- fluorine on the nitrogen site near the Al$_2$O$_3$/GaN(0001) interface, in the GaN, 6.2 Å away from interface 1 with Al$_2$O$_3$, gallium face (0001): HSE06 (remark: one site in one model; this method missed its lab check) (+2/0) charge transition level above the VBM of GaN 2.62 eV
- interstitial H near the Al$_2$SiO$_5$/GaN(0001) interface, N-face (000-1) GaN against a-Al$_2$SiO$_5$, interface 2, 2.8 Å into the amorphous side, neighbours 1 O (charge +1) or 1 Al (charge -1): HSE06 (remark: one site in one model; one charge is only metastable; its depth differs with its charge; this method missed its lab check) (+1/0) charge transition level above the VBM of GaN 4.80 eV, depth of the (+1/0) level below the GaN conduction band minimum -1.59 eV, E$_t$ − E$_v$ (+1/0), a-Al$_2$SiO$_5$ 5.70 eV, trap depth below the conduction band of amorphous Al$_2$SiO$_5$, +1/0 transition 0.01 eV
- O-vacancy defect near the interface between HfO$_2$ and GaN(0001), 3.3 Å deep in a-HfO$_2$ on Ga-face GaN (0001), interface 1, 4 Hf neighbours: HSE06 (remark: one site in one model; one charge is only metastable; the glass itself may hold the carrier; the defect moves or rebonds away from this site; not converged with the cell's size; a lower structure may be missing; this method missed its lab check) (+2/-2) charge transition level above the VBM of GaN 4.04 eV, depth of the (+2/-2) level below the GaN conduction band minimum -0.83 eV, E$_t$ − E$_v$ (+2/-2), a-HfO$_2$ 4.93 eV, trap depth below the conduction band of amorphous HfO$_2$, +2/-2 transition 0.63 eV
- S-substituted N dangling bond (three Ga back-bonds) near the Si$_3$N$_4$/polar GaN interface, in the GaN, 1.0 Å away from interface 2 with Si$_3$N$_4$, nitrogen face (000-1): r²SCAN (remark: one site in one model; a metastable level in HSE06; the carrier is trapped on other atoms nearby; the same calculation in HSE06 missed its lab check) (+1/0) charge transition level above the VBM of GaN 0.40 eV
- three-N-backbonded Ga dangling bond plus SH near the interface between SiO$_2$ and the polar faces of GaN, in the GaN, 0.7 Å away from interface 1 with SiO$_2$, gallium face (0001): TASK (remark: one site in one model; a metastable level in HSE06; a lower structure may be missing; the passivant also bonds to other atoms; a nearby site is lower; a lower state of another sort isn't counted; its depth differs with its charge; the same calculation in HSE06 missed its lab check) (+2/+1) charge transition level above the VBM of GaN 0.84 eV